a-Ta2O5 surface, OH coverage 4.7 nm⁻², reaction O-H* + O-Hf(NMe2)3* → (O)2Hf(NMe2)2* + HNMe2 (later ligand exchange; following O-H* + Hf(NMe2)4 → O-Hf(NMe2)3* + HNMe2; the grafted Hf is bonded to one O and one OH of the surface), in-plane supercell area 1.27 nm²
functional: ωB97M-V//r2SCAN+rVV10
remark: not checked against measurements; one patch of a glass that a learned potential made; the initial surface has a lower form
net reaction energy to the desorbed, separated products: 0.70 eV
reaction energy to separated products at the most favorable site found: -0.21 eV
ΔE_rxn (adsorbed products, before desorption): -1.16 eV